{"formula": "NbAs2 (niobium diarsenide)", "sg": "C2/m, no. 12", "case": "(100) surface plane, 8.1 Å thick layer", "xc": "DFT (PBEsol)", "avg. NN distance rNN [Å]": 2.615, "z_max − z_min of the slab's atomic positions [Å]": 6.354, "shortest interatomic distance [Å]": 2.567}
{"formula": "Y2CdZrO6", "sg": "P21/c, no. 14", "case": "(001) surface plane, 11.5 Å thick layer", "xc": "DFT (PBE)", "avg. NN distance rNN [Å]": 2.119, "z_max − z_min of the slab's atomic positions [Å]": 10.24, "shortest interatomic distance [Å]": 1.932}
{"formula": "MnFe2", "sg": "Cmmm, no. 65", "case": "(010) surface plane, 8.0 Å thick layer", "xc": "DFT (PBE)", "avg. NN distance rNN [Å]": 2.397, "z_max − z_min of the slab's atomic positions [Å]": 6.005, "shortest interatomic distance [Å]": 2.305}
{"formula": "TaSi3C4", "sg": "P3m1, no. 156", "case": "(11-20) surface plane, 7.9 Å thick layer", "xc": "DFT (PBEsol)", "avg. NN distance rNN [Å]": 1.863, "z_max − z_min of the slab's atomic positions [Å]": 6.642, "shortest interatomic distance [Å]": 1.770}
{"formula": "KTl2Bi", "sg": "Fm-3m, no. 225", "case": "(110) surface plane, 11.5 Å thick layer", "xc": "DFT (PBE)", "avg. NN distance rNN [Å]": 3.427, "z_max − z_min of the slab's atomic positions [Å]": 9.536, "shortest interatomic distance [Å]": 3.314}
{"formula": "CdHgS2", "sg": "Pmn21", "case": "(100) surface, 8.5 Å film", "xc": "DFT (r2SCAN)", "avg. NN distance rNN [Å]": 2.492, "z_max − z_min of the slab's atomic positions [Å]": 6.609, "shortest interatomic distance [Å]": 2.453}
{"formula": "ordered Sc0.5In0.5N", "sg": "R-3m, no. 166", "case": "(10-10) surface plane, 3.8 Å thick layer", "xc": "DFT (PBE)", "avg. NN distance rNN [Å]": 2.138, "z_max − z_min of the slab's atomic positions [Å]": 2.450, "shortest interatomic distance [Å]": 2.061}
{"formula": "Ag2Ni3Sn2", "sg": "C2/m, no. 12", "case": "(001) surface plane, 15.2 Å thick layer", "xc": "DFT (PBE)", "avg. NN distance rNN [Å]": 2.565, "z_max − z_min of the slab's atomic positions [Å]": 13.39, "shortest interatomic distance [Å]": 2.460}
{"formula": "Pd3Zn", "sg": "P63/mmc, no. 194", "case": "(0001) surface plane, 6.8 Å thick layer", "xc": "DFT (PBE)", "avg. NN distance rNN [Å]": 2.732, "z_max − z_min of the slab's atomic positions [Å]": 4.506, "shortest interatomic distance [Å]": 2.708}
{"formula": "ordered Ga0.8Al0.2As", "sg": "Imm2, no. 44", "case": "(100) surface plane, 8.1 Å thick layer", "xc": "DFT (PBEsol)", "avg. NN distance rNN [Å]": 2.446, "z_max − z_min of the slab's atomic positions [Å]": 6.570, "shortest interatomic distance [Å]": 2.430}
{"formula": "CoCuSi2", "sg": "Pmc21, no. 26", "case": "(010) surface plane, 5.7 Å thick layer", "xc": "DFT (PBEsol)", "avg. NN distance rNN [Å]": 2.310, "z_max − z_min of the slab's atomic positions [Å]": 4.440, "shortest interatomic distance [Å]": 2.296}
{"formula": "aragonite-type lead carbonate", "case": "(010) surface plane, 7.9 Å thick layer", "xc": "DFT (PBE)", "avg. NN distance rNN [Å]": 1.530, "z_max − z_min of the slab's atomic positions [Å]": 7.353, "shortest interatomic distance [Å]": 1.256}
{"formula": "alpha-Bi2Pd", "sg": "C2/m, no. 12", "case": "(010) surface plane, 6.5 Å thick layer", "xc": "DFT (PBE)", "avg. NN distance rNN [Å]": 2.825, "z_max − z_min of the slab's atomic positions [Å]": 5.372, "shortest interatomic distance [Å]": 2.810}
{"formula": "Cd5S3Se2", "sg": "R3m", "case": "(11-20) surface, 6.4 Å film", "xc": "DFT (PBE)", "avg. NN distance rNN [Å]": 2.539, "z_max − z_min of the slab's atomic positions [Å]": 4.763, "shortest interatomic distance [Å]": 2.487}
{"formula": "wurtzite zinc sulfide", "sg": "P63mc, no. 186", "case": "(11-20) surface plane, 3.8 Å thick layer", "xc": "DFT (PBEsol)", "avg. NN distance rNN [Å]": 2.238, "z_max − z_min of the slab's atomic positions [Å]": 2.174, "shortest interatomic distance [Å]": 2.238}
{"formula": "TaNbP2", "sg": "Pc", "case": "(010) surface, 4.7 Å film", "xc": "DFT (PBEsol)", "avg. NN distance rNN [Å]": 2.483, "z_max − z_min of the slab's atomic positions [Å]": 3.798, "shortest interatomic distance [Å]": 2.445}
{"formula": "L10 MnGa", "sg": "P4/mmm", "case": "(110) surface, 3.8 Å film", "xc": "DFT (PBE)", "avg. NN distance rNN [Å]": 2.654, "z_max − z_min of the slab's atomic positions [Å]": 2.147, "shortest interatomic distance [Å]": 2.654}
{"formula": "thenardite (sodium sulfate)", "case": "(010) surface plane, 9.8 Å thick layer", "xc": "DFT (PBEsol)", "avg. NN distance rNN [Å]": 1.724, "z_max − z_min of the slab's atomic positions [Å]": 9.191, "shortest interatomic distance [Å]": 1.470}
{"formula": "Li4CdP2", "sg": "R-3m, no. 166", "case": "(11-20) surface plane, 6.6 Å thick layer", "xc": "DFT (PBE)", "avg. NN distance rNN [Å]": 2.430, "z_max − z_min of the slab's atomic positions [Å]": 4.639}
{"formula": "MgPb", "sg": "C2/m", "case": "(001) surface, 16.1 Å film", "xc": "DFT (PBE)", "avg. NN distance rNN [Å]": 3.191, "z_max − z_min of the slab's atomic positions [Å]": 14.10, "shortest interatomic distance [Å]": 3.173}
{"formula": "CoNiSi4", "sg": "I41/amd", "case": "(110) surface, 5.7 Å film", "xc": "DFT (PBEsol)", "avg. NN distance rNN [Å]": 2.288, "z_max − z_min of the slab's atomic positions [Å]": 3.819, "shortest interatomic distance [Å]": 2.263}
{"formula": "WCrO6", "sg": "P4/n, no. 85", "case": "two-dimensional (2D) nanosheet, 2L", "xc": "rev-vdW-DF2", "remark": "doubtful", "avg. NN distance rNN [Å]": 1.724, "vertical height h between the lowest and highest atoms [Å]": 16.97, "mean interlayer d-spacing [Å]": 8.550}
{"formula": "PtAl", "case": "(001) film, about 7 Å thick, with Ge for the outermost Al", "xc": "DFT (PBEsol)", "avg. NN distance rNN [Å]": 2.533, "vertical height h between the lowest and highest atoms [Å]": 5.901, "nearest-neighbour separation between a substitutional atom and the host film [Å]": 2.564}
{"formula": "ordered Hf0.5Ti0.5Si", "sg": "Pmn21, no. 31", "case": "(100) surface plane, 7.4 Å thick layer", "xc": "DFT (PBE)", "avg. NN distance rNN [Å]": 2.498, "z_max − z_min of the slab's atomic positions [Å]": 5.756, "shortest interatomic distance [Å]": 2.391}